Simulation summary

MgCu2O3 (Pmmn), (100) surface, 8.0 Å film by PBEsol -> electron affinity (EA) 4.38 eV